First-principles data

According to r²SCAN, TiNbAu6 in C2/m has an E_f of -0.17 eV per atom.

According to r²SCAN+rVV10, Rb₂SrCdBr₆ in P2₁/c, No. 14 has an E_f of -1.84 eV per atom.

According to r²SCAN, Cu₂SiO₃ in Cmc2₁, No. 36 has an E_f of -1.62 eV per atom.

According to r²SCAN, AgSnSe2 in R-3m has an E_f of -0.34 eV per atom. As measured, AgSnSe2 (Fm-3m) has a formation enthalpy of -124.9 kJ/mol (298 K).